First-principles data

formula & space group & system & functional & remark & ⟨τph-def⁻¹⟩ at 2 THz [ns⁻¹] & ⟨τph-def⁻¹⟩ at 3 THz [ns⁻¹] & ⟨τph-def⁻¹⟩ at 4 THz [ns⁻¹] & ⟨τph-def⁻¹⟩ at 6 THz [ns⁻¹] & ⟨τph-def⁻¹⟩ at 8 THz [ns⁻¹] & ⟨τph-def⁻¹⟩ at 12 THz [ns⁻¹] \\
\hline
4H-SiC & P63mc & vacancy on Si's site, 4H polytype, quasi-cubic (k) Si site, charge +2, no free-carrier scattering, 1e20 defects/cm³ & HSE06 (partly with r²SCAN force constants) + T-matrix and Boltzmann transport & the same calculation in r2SCAN missed its lab check on dopants that give free carriers; the defect's scattering is probably a little low; the change in the bonds probably reaches beyond the atoms calculated; rough, as its electronic state depends on the k-points; a lower structure may have been missed; this charge state may not be the stable one & 1.9 & 10 & 36 & 200 & 270 & 160 \\
α-aluminum(III) oxide & - & Mn dopant on an Al site, q = +1, S = 3/2, without phonon–carrier scattering, n_def = 1×10²⁰ cm⁻³ & HSE06 (partly with r²SCAN force constants) + T-matrix and Boltzmann transport & the same calculation in r2SCAN missed its lab check on dopants that give free carriers; the defect's scattering is probably a little low; leaves out scattering by the defect's spin or reorientation & 0.15 & 0.92 & 3.5 & 33 & 62 & 69 \\